DFT results

compound, space group, system, method, minimum Bi–Zn interatomic distance in charge state +3 [Å], off-center displacement of Bi (charge state +3) [Å], minimum Bi–Zn interatomic distance in charge state +2 [Å], off-center displacement of Bi (charge state +2) [Å], minimum Bi–Zn interatomic distance in charge state +1 [Å], off-center displacement of Bi (charge state +1) [Å]
ordered Mg₀.₁₂₅Zn₀.₈₇₅Se, F4̄3m, "Bi-for-Se substitution (Bi_Se), site 16e of an ordered alloy, 4 Zn neighbours, ⟨d⟩ = 2.47 Å", DD-RSH-CAM, 2.80, 1.12, 2.98, 0.02, 2.67, 0.08